Simulation summary

| Formula | Space group | Case | measured | Theory | Computed energy gap [eV] |
|---|---|---|---|---|---|
| 3C-SiC | F-43m, No. 216 | +1.5% (110) biaxial strain, out-of-plane dimension fixed | unstrained SiC (3C, F-43m): band gap 2.36 eV (300 K) | HSE06 | 2.14 |